Computed values

Within a search for hops corrected in HSE06 (with a learned potential, which alone relaxed some or all structures), monoclinic Bi5Fe2O12 [#12] (ion: Li, by: interstitial, directions: 1) is found to have a lithium interstitial migration energy along the most favorable pathway (HSE06) of 1.664 eV.
orthorhombic ZnGeN2 [Pna21] (ion: Li, by: interstitial, directions: 1) was studied in a search for hops corrected in HSE06 (with a learned potential, which alone relaxed some or all structures), where its lithium interstitial migration energy along the most favorable pathway (HSE06) equals 1.006 eV.
Within HSE06 (on a learned potential's structures, which DFT didn't relax again where its forces were small, with any size correction from that potential's own relaxations, and in HSE06's lattice), trigonal FeLaO6Te [#163] (ion: Li, by: interstitial, directions: 1) is found to have a lithium interstitial migration energy along the most favorable pathway (HSE06) of 0.591 eV.
Within a search for hops corrected in HSE06 (with a learned potential, which alone relaxed some or all structures), orthorhombic zinc silicon nitride [#33] (ion: Li, by: interstitial, directions: 1) is found to have a lithium interstitial migration energy along the most favorable pathway (HSE06) of 1.071 eV.
triclinic Ca4HfN4 [#2] (ion: Li, by: interstitial, directions: 1) was studied in a search for hops corrected in HSE06 (with a learned potential, which alone relaxed some or all structures), where its lithium interstitial migration energy along the most favorable pathway (HSE06) equals 0.826 eV.
Within HSE06 (on a learned potential's structures, which DFT didn't relax again where its forces were small, with any size correction from that potential's own relaxations, and in HSE06's lattice), orthorhombic MgO3V [#63] (ion: Li, by: interstitial, directions: 1) (remark: here with no correction for the supercell's size) is found to have a lithium interstitial migration energy along the most favorable pathway (HSE06) of 0.057 eV.
Within a search for hops corrected in HSE06 (with a learned potential, which alone relaxed some or all structures), rock-salt CaO [Fm-3m] (ion: Li, by: interstitial, directions: 1) is found to have a lithium interstitial migration energy along the most favorable pathway (HSE06) of 1.139 eV.